Computed values

DFT-HSE06 gives ordered HgSe0.5Te0.5(010) surface (Pmn2_1, #31) (9.0 Å thick film) a theoretical smallest direct gap of 1.200 eV.